Computed values

low-k organosilicate glass (SiCOH) with a 2:3 CH3:Si ratio (Si₂₇C₁₈O₄₅H₅₄ supercell), reaction Si-O + H2O → Si-OH + H-O of one molecule with one Si-O bond, r(Si–O) = 1.64 Å, θ(Si–O–Si) = 140°, one bond selected for low E_product, attacked Si CN = 3 (O) + 1 (C), leaving O CN = 2 (Si) by r2SCAN on r2SCAN+rVV10 geometries (remark: not checked against measurements; the glass is a bond-switching model) -> energy of the molecular precursor state relative to the gas-phase molecule plus the empty glass -0.24 eV
amorphous Si3N4, reaction Si-N + NH3 → Si-NH2 + H-N of one molecule with one Si-N bond, at one 1.74 Å bond picked as typical, with the attacked Si bonded to 4 N, and the leaving N to 3 Si at angles of 118° and 124° to the bond by r2SCAN+rVV10 (remark: not checked against measurements; a learned potential made the glass; other bonds change too) -> energy of the molecular precursor state relative to the gas-phase molecule plus the empty glass 1.63 eV